Computed values

* rhombohedral Li4Mg (R-3m): DFT (r2SCAN) net magnetization 0.0 μ_B/atom